orthorhombic CoFe [#65], (100) face, 4.2 Å thick film / LDA / WF: 3.65 eV
trigonal TaNbN<sub>2</sub> [#164], (10-10) face, 7.6 Å thick film / PBE / WF: 4.20 eV
monoclinic ScBiSb<sub>2</sub>Te<sub>6</sub> [#8], 2D form, thickness of 3 layers / LDA (remark: doubtful) / WF: 5.73 eV
orthorhombic HfTiSi<sub>2</sub> [#31], (100) face, 5.5 Å thick film / vdW-DF-cx / WF: 3.78 eV
monoclinic HfTiGeSi<sub>3</sub> [#5], (100) face, 6.5 Å thick film / PBE / WF: 4.11 eV
1T-titanium(IV) selenide [#164], 2D form, thickness of 4 layers / r2SCAN+rVV10 / WF: 5.51 eV
monoclinic NbMoS<sub>4</sub> [#8], 2D form, layer count 1 / PBE+D3(BJ) / WF: 6.00 eV
half-Heusler TiNiSi, (110) face, 5.9 Å thick film / r2SCAN / WF: 4.23 eV
hexagonal WN<sub>2</sub> (tungsten dinitride) [#194], (11-20) face, 8.8 Å thick film / rSCAN / WF: 3.92 eV
tetragonal CsMn<sub>2</sub>P<sub>2</sub> [#139], (101) face, 3.7 Å thick film / PBE / WF: 3.83 eV
trigonal AuCoAs<sub>2</sub> [#164], (10-10) face, 13.3 Å thick film / LDA / WF: 4.97 eV
rhombohedral TaSTe [#160], 2D form, thickness of 2 layers / r2SCAN+rVV10 (remark: doubtful) / WF: 5.01 eV
Lu2Al2GeSi [Imm2], (100) surface, 5.9 Å film / PBEsol (remark: doubtful: the cell's symmetry or starting geometry may have kept it from a lower structure) / WF: 4.03 eV
Rh (metallic rhodium), (111) surface slab, thickness ≈ 11 Å, Ir substituted for the outermost Rh / LDA / WF: 5.87 eV
orthorhombic HfTa<sub>2</sub>Si<sub>6</sub> [#21], (001) face, 13.3 Å thick film / LDA / WF: 4.41 eV
rhombohedral FePd (iron palladium) [#166], (11-20) face, 5.4 Å thick film / LDA / WF: 4.62 eV